Simulation summary

Calculations on the gas-phase silylation Pt(MeCp)(CH3)3 + SiHCl3 → Pt(SiCl3)(MeCp)(CH3)2 + CH4 with transition-state theory with Eckart tunneling on ωB97M-V//ωB97X-D3(BJ) (remark: not checked against measurements; part of the path wasn't followed, so the barrier may be higher) yield a log₁₀ reaction probability per collision (100 °C, high-pressure limit) of -24.7, a log₁₀ reaction probability per collision (200 °C, high-pressure limit) of -20.8, a log₁₀ reaction probability per collision (300 °C, high-pressure limit) of -18.2 and a log₁₀ reaction probability per collision (400 °C, high-pressure limit) of -16.3.
Calculations on the ligand-exchange pathway from NbI<sub>5</sub> + TiCl<sub>4</sub> to NbClI<sub>4</sub> + TiCl<sub>3</sub>I in the gas phase with transition-state theory with Eckart tunneling on ωB97M-V//ωB97X-D3(BJ) (remark: not checked against measurements; overstated, as the saddle lies below the reactants) yield a log₁₀ reaction probability per collision (100 °C, high-pressure limit) of -5.7, a log₁₀ reaction probability per collision (200 °C, high-pressure limit) of -5.8, a log₁₀ reaction probability per collision (300 °C, high-pressure limit) of -5.9 and a log₁₀ reaction probability per collision (400 °C, high-pressure limit) of -5.9.
With transition-state theory with Eckart tunneling on ωB97M-V//ωB97X-D3(BJ), we obtain for the gas-phase ligand exchange Hf(N(CH3)2)3Cp + AlH3 → HfH(N(CH3)2)3 + AlH2Cp (remark: not checked against measurements; in ωB97M-V at 300 °C it's limited by the products' separation, so only an upper bound; overstated, as the saddle lies below the reactants; the pair may be trapped as a complex) a log₁₀ reaction probability per collision (100 °C, high-pressure limit) of -10.5, a log₁₀ reaction probability per collision (200 °C, high-pressure limit) of -7.9, a log₁₀ reaction probability per collision (300 °C, high-pressure limit) of -6.2 and a log₁₀ reaction probability per collision (400 °C, high-pressure limit) of -5.1.
Calculations on the gas-phase protolysis Cu(dmap)2 + N2H4 → Cu(NH2NH)(dmap) + Hdmap (Hdmap: 1-dimethylamino-2-propanol, dmap: 1-dimethylamino-2-propoxide) with transition-state theory with Eckart tunneling on ωB97M-V//ωB97X-D3(BJ) (remark: this method missed its lab check on rates) yield a log₁₀ reaction probability per collision (100 °C, high-pressure limit) of -11.2, a log₁₀ reaction probability per collision (200 °C, high-pressure limit) of -9.3, a log₁₀ reaction probability per collision (300 °C, high-pressure limit) of -8.7 and a log₁₀ reaction probability per collision (400 °C, high-pressure limit) of -8.2.
Calculations on the ligand-exchange pathway from SnH(CH<sub>3</sub>)<sub>3</sub> + BH<sub>3</sub> to SnH<sub>2</sub>(CH<sub>3</sub>)<sub>2</sub> + BH<sub>2</sub>CH<sub>3</sub> in the gas phase with transition-state theory with Eckart tunneling on ωB97M-V//ωB97X-D3(BJ) (remark: not checked against measurements) yield a log₁₀ reaction probability per collision (100 °C, high-pressure limit) of -7.8, a log₁₀ reaction probability per collision (200 °C, high-pressure limit) of -7.0, a log₁₀ reaction probability per collision (300 °C, high-pressure limit) of -6.5 and a log₁₀ reaction probability per collision (400 °C, high-pressure limit) of -6.1.
With transition-state theory with Eckart tunneling on ωB97M-V//ωB97X-D3(BJ), we obtain for the gas-phase abstraction Ni(tmeda)Cl2 + Cl → Ni(CH3N(CH2)CH2CH2N(CH3)CH3)Cl2 + HCl (tmeda: tetramethylethylenediamine) (remark: not checked against measurements; spin-contaminated; part of the path wasn't followed, so the barrier may be higher; a lower saddle may exist) a log₁₀ reaction probability per collision (100 °C, high-pressure limit) of -13.0, a log₁₀ reaction probability per collision (200 °C, high-pressure limit) of -11.1, a log₁₀ reaction probability per collision (300 °C, high-pressure limit) of -9.8 and a log₁₀ reaction probability per collision (400 °C, high-pressure limit) of -8.9.
Calculations on the gas-phase oxidative addition IrCl3 + H2O → IrH(OH)Cl3 with transition-state theory with Eckart tunneling on ωB97M-V//ωB97X-D3(BJ) (remark: this method missed its lab check on rates; may be far slower at low pressure; the pair may be trapped as a complex; strong spin-orbit coupling is left out) yield a log₁₀ reaction probability per collision (100 °C, high-pressure limit) of -13.6, a log₁₀ reaction probability per collision (200 °C, high-pressure limit) of -11.7, a log₁₀ reaction probability per collision (300 °C, high-pressure limit) of -10.4 and a log₁₀ reaction probability per collision (400 °C, high-pressure limit) of -9.5.
Calculations on the homogeneous gas-phase protolytic reaction between TaI<sub>5</sub> and PH<sub>3</sub> producing Ta(PH<sub>2</sub>)I<sub>4</sub> and HI with transition-state theory with Eckart tunneling on ωB97M-V//ωB97X-D3(BJ) (remark: this method missed its lab check on rates) yield a log₁₀ reaction probability per collision (100 °C, high-pressure limit) of -14.5, a log₁₀ reaction probability per collision (200 °C, high-pressure limit) of -12.3, a log₁₀ reaction probability per collision (300 °C, high-pressure limit) of -10.9 and a log₁₀ reaction probability per collision (400 °C, high-pressure limit) of -9.8.
Calculations on the gas-phase abstraction HfI4 + GeH3 → HfI3 + GeH3I with transition-state theory with Eckart tunneling on ωB97M-V//ωB97X-D3(BJ) (remark: not checked against measurements; part of the path wasn't followed, so the barrier may be higher; strong spin-orbit coupling is left out) yield a log₁₀ reaction probability per collision (100 °C, high-pressure limit) of -9.7, a log₁₀ reaction probability per collision (200 °C, high-pressure limit) of -8.6, a log₁₀ reaction probability per collision (300 °C, high-pressure limit) of -7.8 and a log₁₀ reaction probability per collision (400 °C, high-pressure limit) of -7.3.
Calculations on the ligand-exchange pathway from NiHCl + SiH<sub>4</sub> to NiH<sub>2</sub> + SiH<sub>3</sub>Cl in the gas phase with transition-state theory with Eckart tunneling on ωB97M-V//ωB97X-D3(BJ) (remark: not checked against measurements) yield a log₁₀ reaction probability per collision (100 °C, high-pressure limit) of -10.7, a log₁₀ reaction probability per collision (200 °C, high-pressure limit) of -9.1, a log₁₀ reaction probability per collision (300 °C, high-pressure limit) of -8.1 and a log₁₀ reaction probability per collision (400 °C, high-pressure limit) of -7.3.
Calculations on the gas-phase oxygen transfer Rh(C2H4)2(acac) + N2O → RhO(C2H4)2(acac) + N2 (acac: acetylacetonate) with transition-state theory with Eckart tunneling on ωB97M-V//ωB97X-D3(BJ) (remark: this method missed its lab check on rates; needs a change of spin, so may be far slower; a far lower saddle may exist) yield a log10 of the fraction of collisions that react via the triplet pathway at 100 °C in the high-pressure limit of -27.6, a log10 of the fraction of collisions that react via the triplet pathway at 200 °C in the high-pressure limit of -22.4, a log10 of the fraction of collisions that react via the triplet pathway at 300 °C in the high-pressure limit of -19.0 and a log10 of the fraction of collisions that react via the triplet pathway at 400 °C in the high-pressure limit of -16.6.
With transition-state theory with Eckart tunneling on ωB97M-V//ωB97X-D3(BJ), we obtain for the gas-phase protolysis Ni(CH2CHCH2)Cp + H2O2 → Ni(OOH)Cp + CH3CHCH2 (remark: this method missed its lab check on rates; needs a change of spin, so may be far slower; another path, which needs no crossing of spins, may set the rate) a log10 of the fraction of collisions that react via the triplet pathway at 100 °C in the high-pressure limit of -11.9, a log10 of the fraction of collisions that react via the triplet pathway at 200 °C in the high-pressure limit of -10.2, a log10 of the fraction of collisions that react via the triplet pathway at 300 °C in the high-pressure limit of -9.1 and a log10 of the fraction of collisions that react via the triplet pathway at 400 °C in the high-pressure limit of -8.3.